Calculated properties

formula; case; theory; remark; log10 of the backward rate constant in s⁻¹ (300 °C, per site at unit coverages)
the reaction SiH2Cl2* → SiH2Cl* + Cl* on Si-terminated CoSi2(111) precovered with 9.0 Cl per nm²; 1.12 nm² cell; harmonic transition-state theory on rev-vdW-DF2; "this method missed its lab check on clean surfaces' barriers; the surface itself rearranges; the layer rearranges into a higher form than its reference, and a lower one may exist; the barrier may be too high, as the path starts above the reactants' lowest state; may include a further rebuilding of the surface"; -3.7
reaction Rh(C2H4)2(Cp)* → Rh(cyclo[CCHCHCHCH])(C2H4)2* + H* on Rh(111); -; harmonic transition-state theory on r²SCAN+rVV10//rev-vdW-DF2; "the same calculation in rev-vdW-DF2 missed its lab check on barriers; an adsorbate's ring lies on the surface, and has nearly left its metal; the slab's lower magnetic state isn't used"; -9.2
elementary step AlH(CH₃)₂Cl* → AlH(CH₃)₂* + Cl* on the Al/Cu-terminated θ-CuAl₂(101) surface; -; harmonic transition-state theory on rev-vdW-DF2; this method missed its lab check on barriers; 10.3